At the r2SCAN+rVV10 with HSE06 band edges level, 1L-platinum dioxide/1L-hafnium trisulfide (remark: this method failed a lab check: barrier for holes) shows a hole barrier from the lower sheet into the upper of 1.58 eV.

According to r2SCAN+rVV10 with HSE06 band edges, GeSe on HfNBr (remark: this method failed a lab check: barrier for holes) has a hole barrier from the lower sheet into the upper of -2.04 eV.